Calculated properties

Ca<sub>2</sub>Pt<sub>4</sub>GaGe<sub>3</sub> in P-4m2, (101) face | DFT (r2SCAN) | E<sub>surf</sub>: 1.02 J/m²